Calculated properties

A pair made of substitutional Cl on the O site and substitutional La on the Zr site in monoclinic ZrO2 (minimum-energy configuration at every charge state) was studied in DD-r2SCAN (remark: not checked against measurements), where its lowest principal elastic dipole moment at charge 0 (positive sign: defect expands the lattice) equals 9.2 eV, its second-largest principal component of the elastic dipole tensor for charge state 0 (positive if the defect expands the lattice) equals 23.8 eV and its maximum eigenvalue of the elastic dipole tensor Pij for q = 0 (positive = expansive) equals 39.5 eV. Within DD-r2SCAN, a pair made of substitutional Ga on the Si site and substitutional S on the O site in α-quartz SiO2 (space group P3221, No. 154) (minimum-energy configuration at every charge state) (remark: depends on the cell's size; not checked against measurements) is found to have a lowest principal value of the force dipole tensor at defect charge q = +1, Fermi level at the top of the valence band (positive when it dilates the crystal) of -17.2 eV, an elastic dipole P_mid (intermediate eigenvalue, positive for outward expansion of the crystal), charge +1, EF = VBM of 0.5 eV and a largest elastic dipole eigenvalue at charge +1, Fermi energy at the valence-band maximum (positive if the lattice expands) of 9.9 eV. A pair made of an As antisite on the Ga site and substitutional Te on the As site in zinc blende GaAs (minimum-energy configuration at every charge state) was studied in r2SCAN, where its lowest principal elastic dipole moment at charge 0 (positive sign: defect expands the lattice) equals 8.6 eV, its second-largest principal component of the elastic dipole tensor for charge state 0 (positive if the defect expands the lattice) equals 8.6 eV and its maximum eigenvalue of the elastic dipole tensor Pij for q = 0 (positive = expansive) equals 9.2 eV. A pair made of substitutional Si on the Al site and substitutional Zr on the Al site in wurtzite AlN (space group P63mc, No. 186) (minimum-energy configuration at every charge state) was studied in DD-r2SCAN (remark: not checked against measurements), where its lowest principal value of the force dipole tensor at defect charge q = +1, Fermi level at the top of the valence band (positive when it dilates the crystal) equals 5.3 eV, its elastic dipole P_mid (intermediate eigenvalue, positive for outward expansion of the crystal), charge +1, EF = VBM equals 9.1 eV and its largest elastic dipole eigenvalue at charge +1, Fermi energy at the valence-band maximum (positive if the lattice expands) equals 11.0 eV. A pair made of substitutional Sn on the Hf site and substitutional Ta on the Hf site in baddeleyite-type HfO2 (minimum-energy configuration at every charge state) was studied in HSE06 (remark: not checked against measurements), where its lowest principal value of the force dipole tensor at defect charge q = -1, Fermi level at the top of the valence band (positive when it dilates the crystal) equals 9.4 eV, its elastic dipole P_mid (intermediate eigenvalue, positive for outward expansion of the crystal), charge -1, EF = VBM equals 13.2 eV and its largest elastic dipole eigenvalue at charge -1, Fermi energy at the valence-band maximum (positive if the lattice expands) equals 16.1 eV. A pair made of a substitutional Pd impurity and a vacancy in hcp Ti (in the most stable geometry along its diffusion pathway) was studied in r2SCAN (remark: a rival form or path lies close; the same calculation in PBEsol missed its lab check), where its lowest principal value of the force dipole tensor (positive when it dilates the crystal) equals -8.9 eV, its intermediate eigenvalue of the elastic dipole tensor (positive for lattice expansion) equals -6.9 eV and its largest eigenvalue of the defect force-dipole tensor (positive when the defect expands the lattice) equals -5.1 eV. Within DD-r2SCAN, a pair made of substitutional C on the O site and substitutional W on the Hf site in HfZrO4 (space group Pc, No. 7) (ordered phase of the alloy, minimum-energy defect configuration at each q) (remark: the supercell may bias an open shell's anisotropy; not checked against measurements) is found to have a lowest principal value of the force dipole tensor at defect charge q = -1, Fermi level at the top of the valence band (positive when it dilates the crystal) of 1.2 eV, an elastic dipole P_mid (intermediate eigenvalue, positive for outward expansion of the crystal), charge -1, EF = VBM of 6.4 eV and a largest elastic dipole eigenvalue at charge -1, Fermi energy at the valence-band maximum (positive if the lattice expands) of 10.3 eV. S on O's site next to a vacancy of Ga in β-Ga2O3 (space group C2/m) (in its lowest form at each charge) was studied in HSE06 (remark: not checked against measurements), where its lowest principal value of the force dipole tensor at defect charge q = -3, Fermi level at the top of the valence band (positive when it dilates the crystal) equals -4.1 eV, its elastic dipole P_mid (intermediate eigenvalue, positive for outward expansion of the crystal), charge -3, EF = VBM equals 11.0 eV and its largest elastic dipole eigenvalue at charge -3, Fermi energy at the valence-band maximum (positive if the lattice expands) equals 20.9 eV. A pair made of a substitutional Al impurity and a substitutional Mg impurity in cubic diamond (C) (minimum-energy configuration at every charge state) was studied in DD-r2SCAN, where its lowest principal elastic dipole moment at charge 0 (positive sign: defect expands the lattice) equals 19.6 eV, its second-largest principal component of the elastic dipole tensor for charge state 0 (positive if the defect expands the lattice) equals 57.7 eV and its maximum eigenvalue of the elastic dipole tensor Pij for q = 0 (positive = expansive) equals 66.2 eV. A pair made of substitutional Cd on the Ga site and a H interstitial in hexagonal GaN (minimum-energy configuration at every charge state) was studied in DD-r2SCAN (remark: not checked against measurements), where its lowest principal elastic dipole moment at charge 0 (positive sign: defect expands the lattice) equals 11.4 eV, its second-largest principal component of the elastic dipole tensor for charge state 0 (positive if the defect expands the lattice) equals 15.6 eV and its maximum eigenvalue of the elastic dipole tensor Pij for q = 0 (positive = expansive) equals 15.8 eV. Within r2SCAN, a pair made of substitutional Be on the Si site and a H interstitial in 4H-SiC (minimum-energy configuration at every charge state) (remark: not checked against measurements) is found to have a lowest principal elastic dipole moment at charge 0 (positive sign: defect expands the lattice) of -4.5 eV, a second-largest principal component of the elastic dipole tensor for charge state 0 (positive if the defect expands the lattice) of 3.4 eV and a maximum eigenvalue of the elastic dipole tensor Pij for q = 0 (positive = expansive) of 12.4 eV. A Br interstitial in anatase TiO2 (in the most stable geometry along its diffusion pathway) was studied in PBEsol (remark: not checked against measurements), where its lowest principal value of the force dipole tensor at defect charge q = -1, Fermi level at the top of the valence band (positive when it dilates the crystal) equals 10.6 eV, its elastic dipole P_mid (intermediate eigenvalue, positive for outward expansion of the crystal), charge -1, EF = VBM equals 23.3 eV and its largest elastic dipole eigenvalue at charge -1, Fermi energy at the valence-band maximum (positive if the lattice expands) equals 25.4 eV. A pair made of a substitutional Au impurity and a substitutional Se impurity in Si-I (minimum-energy configuration at every charge state) was studied in DD-r2SCAN, where its lowest principal elastic dipole moment at charge 0 (positive sign: defect expands the lattice) equals -0.3 eV, its second-largest principal component of the elastic dipole tensor for charge state 0 (positive if the defect expands the lattice) equals 7.2 eV and its maximum eigenvalue of the elastic dipole tensor Pij for q = 0 (positive = expansive) equals 8.5 eV. Within HSE06, a pair made of substitutional As on the Ge site and substitutional Sb on the Ge site in argutite (GeO2) (minimum-energy configuration at every charge state) (remark: the pair may not be bound; not checked against measurements) is found to have a lowest principal value of the force dipole tensor at defect charge q = +2, Fermi level at the top of the valence band (positive when it dilates the crystal) of 7.0 eV, an elastic dipole P_mid (intermediate eigenvalue, positive for outward expansion of the crystal), charge +2, EF = VBM of 11.9 eV and a largest elastic dipole eigenvalue at charge +2, Fermi energy at the valence-band maximum (positive if the lattice expands) of 12.4 eV. Within r2SCAN, substitutional Co on the Sn site in rutile SnO2 (space group P42/mnm, No. 136) (minimum-energy configuration at every charge state) (remark: the spin is unsure; the supercell may bias an open shell's anisotropy; not checked against measurements) is found to have a lowest principal value of the force dipole tensor at defect charge q = +1, Fermi level at the top of the valence band (positive when it dilates the crystal) of -15.6 eV, an elastic dipole P_mid (intermediate eigenvalue, positive for outward expansion of the crystal), charge +1, EF = VBM of -14.5 eV and a largest elastic dipole eigenvalue at charge +1, Fermi energy at the valence-band maximum (positive if the lattice expands) of -10.5 eV. A pair made of substitutional In on the Zn site and a vacant O site in wurtzite ZnO (minimum-energy configuration at every charge state) was studied in r2SCAN (remark: not checked against measurements), where its lowest principal value of the force dipole tensor at defect charge q = +1, Fermi level at the top of the valence band (positive when it dilates the crystal) equals 2.0 eV, its elastic dipole P_mid (intermediate eigenvalue, positive for outward expansion of the crystal), charge +1, EF = VBM equals 2.8 eV and its largest elastic dipole eigenvalue at charge +1, Fermi energy at the valence-band maximum (positive if the lattice expands) equals 3.0 eV. A pair made of substitutional Cl on the O site and substitutional Zn on the Cu site in cuprite (Cu2O) (minimum-energy configuration at every charge state) was studied in HSEsol (remark: the supercell may bias an open shell's anisotropy; not checked against measurements), where its lowest principal value of the force dipole tensor at defect charge q = +1, Fermi level at the top of the valence band (positive when it dilates the crystal) equals 14.0 eV, its elastic dipole P_mid (intermediate eigenvalue, positive for outward expansion of the crystal), charge +1, EF = VBM equals 14.6 eV and its largest elastic dipole eigenvalue at charge +1, Fermi energy at the valence-band maximum (positive if the lattice expands) equals 17.0 eV. Within HSE06, a pair made of substitutional Si on the Y site and a vacant Y site in cubic Y2O3 (space group Ia-3, No. 206) (minimum-energy configuration at every charge state) (remark: not checked against measurements) is found to have a lowest principal value of the force dipole tensor at defect charge q = -2, Fermi level at the top of the valence band (positive when it dilates the crystal) of -7.8 eV, an elastic dipole P_mid (intermediate eigenvalue, positive for outward expansion of the crystal), charge -2, EF = VBM of -0.5 eV and a largest elastic dipole eigenvalue at charge -2, Fermi energy at the valence-band maximum (positive if the lattice expands) of 1.3 eV. Within HSE06, a pair made of substitutional S on the O site and a vacant O site in α-Al2O3 (in the most stable geometry along its diffusion pathway) (remark: a rival form or path lies close; not checked against measurements) is found to have a lowest principal elastic dipole moment at charge 0 (positive sign: defect expands the lattice) of 14.2 eV, a second-largest principal component of the elastic dipole tensor for charge state 0 (positive if the defect expands the lattice) of 17.9 eV and a maximum eigenvalue of the elastic dipole tensor Pij for q = 0 (positive = expansive) of 27.8 eV. Ca on La's site in rhombohedral LaAlO3 (space group R-3c) (in its lowest form at each charge) was studied in DD-r2SCAN (remark: rough, as the host's stress is far from linear; the supercell may bias an open shell's anisotropy; not checked against measurements), where its lowest principal value of the force dipole tensor at defect charge q = +1, Fermi level at the top of the valence band (positive when it dilates the crystal) equals -10.6 eV, its elastic dipole P_mid (intermediate eigenvalue, positive for outward expansion of the crystal), charge +1, EF = VBM equals 2.6 eV and its largest elastic dipole eigenvalue at charge +1, Fermi energy at the valence-band maximum (positive if the lattice expands) equals 3.9 eV. Within RPBE, substitutional Be on the Zr site in rock salt ZrN (remark: not checked against measurements) is found to have a lowest principal value of the force dipole tensor (positive when it dilates the crystal) of -7.7 eV, an intermediate eigenvalue of the elastic dipole tensor (positive for lattice expansion) of -7.7 eV and a largest eigenvalue of the defect force-dipole tensor (positive when the defect expands the lattice) of -1.4 eV. Substitutional Fe on the B site in cubic BAs (space group F-43m, No. 216) (minimum-energy configuration at every charge state) was studied in r2SCAN (remark: not checked against measurements), where its lowest principal value of the force dipole tensor at defect charge q = -1, Fermi level at the top of the valence band (positive when it dilates the crystal) equals 11.5 eV, its elastic dipole P_mid (intermediate eigenvalue, positive for outward expansion of the crystal), charge -1, EF = VBM equals 11.5 eV and its largest elastic dipole eigenvalue at charge -1, Fermi energy at the valence-band maximum (positive if the lattice expands) equals 14.2 eV. A pair made of substitutional Mg on the Si site and substitutional Mg on the Si site in β-Si3N4 (minimum-energy configuration at every charge state) was studied in DD-r2SCAN (remark: not checked against measurements), where its lowest principal value of the force dipole tensor at defect charge q = -2, Fermi level at the top of the valence band (positive when it dilates the crystal) equals 16.9 eV, its elastic dipole P_mid (intermediate eigenvalue, positive for outward expansion of the crystal), charge -2, EF = VBM equals 24.5 eV and its largest elastic dipole eigenvalue at charge -2, Fermi energy at the valence-band maximum (positive if the lattice expands) equals 34.5 eV. Within r2SCAN, a pair made of a substitutional Ta impurity and a vacancy in fcc Au (in the most stable geometry along its diffusion pathway) (remark: the same calculation in PBEsol missed its lab check) is found to have a lowest principal value of the force dipole tensor (positive when it dilates the crystal) of -7.6 eV, an intermediate eigenvalue of the elastic dipole tensor (positive for lattice expansion) of -6.9 eV and a largest eigenvalue of the defect force-dipole tensor (positive when the defect expands the lattice) of -6.9 eV.